First-principles data

| Formula | Symmetry | Case | Theory | Remark | Result |
|---|---|---|---|---|---|
| α-Al₂O₃ | - | fluorine-for-oxygen substitution complexed with hydrogen at an interstitial site (F_O–Hᵢ), net magnetization 1 μB (q = -1), 0 μB (q = -2), metastable geometry for q = -1 | r2SCAN | one charge is never the lowest (negative U); it has rearranged away from the named sites; from an extrapolated curve; such values missed their lab check | Franck–Condon shift dFC in charge state -2, from the geometry of charge state -1 1.94 eV; HR factor, q = -2, starting at the q = -1 geometry 40 |
| substitutional Sn on Al sites at the (112)[11̄0] symmetric tilt grain boundary of θ-phase CuAl₂ | - | one solute per 0.83 nm² of boundary area | RPBE | not checked against measurements | segregation energy at the most stable site, relative to a substitutional site in bulk CuAl₂ (negative = favorable segregation) -0.23 eV |
| bare Ir(111) | - | band of the torsion of CH3 bonded to N (4 modes per cell) at the reacting site after the step Hf(NMe2)4 → Hf(NMe2)3* + NMe2*, 1.0 nm² cell | PBEsol | such values missed their lab check in r2SCAN+rVV10; the product may have lower forms | harmonic freq. (intensity-weighted avg.) 306 cm-1 |
| a shorted capacitor of wurtzite Zn0.67Mg0.33O (0001) between N-ended MoN(0001) electrodes | - | 8 cation planes thick, ordered alloy with zigzag chains of the rarer cation, NiAs-type MoN strained to fit the film, abrupt single-domain model, at the interface that the polarization points away from | r²SCAN+rVV10 | not checked against measurements; an electrode reconstructed | area-normalised count of contacts from film magnesium to electrode nitrogen 3.7 per nm²; length of the shortest contact between magnesium in the film and nitrogen in the electrode 2.41 Å; mean contact distance d(Mg_film–N_electrode) 2.41 Å |
| β-Ga₂O₃ | - | lithium-for-gallium substitution complexed with a nitrogen-for-oxygen substitution (Li_Ga–N_O), charge +2, spin 1/2, on the Ga site with 4 O at a mean 1.84 Å and the O site with 3 Ga at a mean 1.87 Å, about C1 symmetry, nucleus: O with 4 Ga at 1.88 to 2.10 Å, 3.63 Å from the atom with the most spin | HSE06 | - | spin-up minus spin-down p occupation in the atom's PAW sphere 0.005 electrons |
| Si(100)-(2×1):F with F–Si–Si–F dimers | - | N atom (bonded to 2 C and Zr, and to Si of the surface) of intact adsorbed ZrCp(NMe2)3, adsorption density 0.85 nm⁻² | PBEsol ΔSCF on r²SCAN+rVV10 geometries | not checked against measurements; at best metastable, as a reacted form is lower | N 1s CLS relative to gas-phase ZrCp(NMe2)3 reference (N bonded to 2 C and Zr, mean over 3 atoms) 1.97 eV |
| the reaction Ni(dmap)2* + O* → Ni(CH3N(CH3)CH2C(CH3)O)(dmap)* + OH* on Ni(111) | - | dmap: 1-dimethylamino-2-propoxide | rev-vdW-DF2 | this method puts whole depositions too far uphill | energy of reaction with all species adsorbed separately -0.20 eV |
| hexagonal GaN | - | fluorine-for-nitrogen substitution complexed with a phosphorus-for-nitrogen substitution (F_N–P_N), charge +2, Cs symmetry, local vibrational mode: the 2nd highest of 4, in a phonon gap | r2SCAN | less sure, as it changed much in a smaller cell | fractional contribution of the defect's phosphorus atom to the kinetic energy of the mode 0.47; kinetic energy distribution (KED) fraction for one nitrogen atom in the vicinity of the defect 0.23; squared amplitude of the normalized mass-weighted eigenvector on a Ga atom 2.20 Å from the defect P 0.06; squared amplitude of the normalized mass-weighted eigenvector on a Ga atom 2.18 Å from the defect P 0.04; vibration angle of the defect's P atom with respect to the c-axis 39 ° |
| two GaSe-type Ga₂SSe layers, Se-Ga-Ga-S (from the bottom) on S-Ga-Ga-Se (from the bottom), AbbA BccB stacked | - | stacking sequence read from the bottom up, capital letters denote anions | rev-vdW-DF2 | not checked against measurements | electrostatic potential step Δφ across the slab (vacuum above minus below) -24.5 mV; interlayer shear mode frequency in the rigid-layer approximation 13.9 cm-1; interlayer breathing mode frequency in the rigid-layer approximation 26.9 cm-1; electrostatic potential offset Δφ of the upper layer relative to the lower (averaged over atomic positions) -24.3 mV |
| bare CoSi2(111), ending in a Si-Co-Si trilayer | - | ordered monolayer of the thiol C4H10S (R-SH → RS* + ½ H2, R = butyl), areal density 5.47 nm⁻², 2-molecule supercell | BEEF-vdW on rev-vdW-DF2 geometries | not checked against measurements | energy of reaction per attached molecule starting from the unfunctionalised substrate and the gas (negative if downhill) -0.72 eV; substrate workfunction (WF) before SAM deposition 5.36 eV |
| Cu | Fm3̄m | substitutional Ni-P pair (both on Cu sites), supercell of 108 sites, pair distance 2.29 Å, ideal sites 2.53 Å apart, 4 shared host neighbours | RPBE on rescaled r²SCAN geometries | the same calculation in r2SCAN missed its lab check on indium's pairs in Cu and Ag | Eb (positive if bound) 0.133 eV |
| gaseous GeF4(py) | - | name: tetrafluoro(pyridine)germanium | binary-encounter-Bethe (BEB) theory on G0W0 levels//ωB97X-D3(BJ) | this method missed its lab check | maximum total electron-impact ionization cross section 19.2 Å² |
| Ir adatom on single-layer 1T-PtSe₂ | - | - | r²SCAN+rVV10 | this method missed its lab check on metal adatoms; one such structure, met by chance | Ead from the free atom, after surface incorporation or rearrangement -4.475 eV |
| the aqueous cleavage of the Al-N bond of AlCl2(H2O)-NHAl(OH)2(H2O) (a cluster model of AlN) by HCl | - | 3 further explicit waters, etchant at 1 mol/L, its parts already together, a path on which the metal first binds the new group | LC-ωPBE-D3(BJ)/SMD//B3LYP-D4 | this method missed its lab check; the change with temperature is unreliable; a structure keeps a stray imaginary mode; the metal has fewer neighbors than in many solids, so may react far more easily than its film; the metal may hold too few waters; ωB97M-V's barriers on metals are below measured ones; forms with a further bridge, which can be much lower, were left out | log10 of the pseudo-first-order Eyring rate constant per bond in s⁻¹ at 80 °C and 1 mol/L preassociated etchant 0.5 |
| amorphous Ga-Zn oxide (Ga:Zn = 2:1) | - | Ga atom (bonded to 5 O; 2.39 Å from the defect) at interstitial H (charge -1; as a hydroxyl; nearest metals Ga at 2.4 Å, Ga at 2.4 Å, Ga at 2.7 Å, Zn at 2.8 Å and Ga at 3.1 Å) | r2SCAN | such values missed their lab check; a learned potential made the glass; metals trap two of the electrons; includes a lasting rearrangement of the glass | gallium-71 quadrupolar coupling C_Q -19.9 MHz; EFG asymmetry parameter η 0.38 |
| HF₂⁻-mediated In–O bond scission in the In₂O₃ model cluster In(OH)₂(H₂O)-OIn(OH)₂(H₂O) in water | - | plus 3 explicit H2O, etchant conc. 1 M, route beginning with attachment of the incoming group to the metal | LC-ωPBE-D3(BJ)/SMD//B3LYP-D4 | this method missed its lab check; the metal has fewer neighbors than in many solids, so may react far more easily than its film; the metal may hold too few waters; ωB97M-V's barriers on metals are below measured ones; forms with a further bridge, which can be much lower, were left out | maximum Gibbs energy rise from the reactants or any minimum to a later transition state at 25 °C 35.4 kJ/mol; log₁₀(k_TST/s⁻¹) per bond (25 °C, [etchant] = 1 M) 6.6 |
| the reaction MoBr4(g) + 4 SiH2I2(g) → MoSi2(s) + 2 SiBr2(g) + 8 HI(g) | - | - | optB88-vdW//rev-vdW-DF2 | this method missed its lab check, putting depositions too far uphill | electronic contribution to the reaction energy 4.71 eV; ΔG_rxn (200 °C, each gas at 1 bar) 1.39 eV; ΔG_rxn (300 °C, each gas at 1 bar) 0.78 eV; ΔG_rxn (400 °C, each gas at 1 bar) 0.18 eV |
| gaseous Zn(OH)2 | - | - | ωB97X-D3(BJ) | - | μ_tot 1.93 D |
| gaseous BHMe2 | - | name: dimethylborane | binary-encounter-Bethe (BEB) theory on G0W0 levels//ωB97X-D3(BJ) | not checked against measurements | Maxwell-averaged electron ionisation rate coefficient ⟨σv⟩ at Te = 2 eV 1.2e-16 m³/s; Maxwell-averaged electron ionisation rate coefficient ⟨σv⟩ at Te = 3 eV 1.3e-15 m³/s; Maxwell-averaged electron ionisation rate coefficient ⟨σv⟩ at Te = 5 eV 1e-14 m³/s; Maxwell-averaged electron ionisation rate coefficient ⟨σv⟩ at Te = 10 eV 5.8e-14 m³/s |
| SiClCH₃* dissociation into CH₃* + SiCl* on the silicon-terminated (210) surface of HfSi (b < c < a setting) | - | - | rev-vdW-DF2 | this method missed its lab check | barrier height from the adsorbed reactant to the transition state 1.22 eV |
| a free-standing (001) film of 6 cation layers cut from polar orthorhombic (Pca21) ZrO2 | - | polar axis c, 1×2 cell, with 2 × (OH⁻ added on the positive face and H⁺ added on the negative face), doped with 1 Ca for Zr and 1 O vacancy per 53 Å² cell, dopants in the outermost cation layer at the polarization's negative face | LDA on r²SCAN+rVV10 geometries | the same calculation in r2SCAN+rVV10 missed its lab check; includes a lasting rearrangement of the host; includes a rearrangement of a face with the dopants in the middle | segregation energy of Ca from the film's middle, negative if favorable -0.872 eV per Ca |
| clean Ru(0001) surface | - | band of the rock of CH3 bonded to C (mixed with the antisymmetric N-C stretch of CH bonded to two C and N; the highest in wavenumber of 5 such; 2 modes per cell) at the reacting site after the step SiH3(NiPr2) → SiH3* + NiPr2*, cell area 1.0 nm² | rev-vdW-DF2 | not checked against measurements; the product may have lower forms | infrared intensity per cell for polarization perpendicular to the surface 1.2 km/mol |
| Cl/In₀.₅Ga₀.₅As(110) with 8.2 Cl atoms nm⁻² adsorbed on the originally clean surface | - | removal of one surface atom as AsCl3(g), 1.46 nm² surface cell | HSE06//r²SCAN+rVV10 | not checked against measurements; a rebuilt layer, which a real surface needn't reach; an upper bound; the alloy is an ordered stand-in | removal energy at the easiest site found, with any ligands taken from the surface 2.35 eV |
| Pd | Fm-3m | I trapped at a vacancy, I next to 12 Pd | r²SCAN+rVV10 on rescaled r²SCAN geometries | not checked against measurements; run without spin, though r2SCAN would give the crystal moments; the small cell strains the interstitial, raising its energy | ZPE-uncorrected E_bind(I_i–vacancy) with attraction taken as positive 5.17 eV; zero-point-corrected vacancy binding energy E_bind of interstitial I (ZPE from r2SCAN, positive when binding is favorable) 5.19 eV |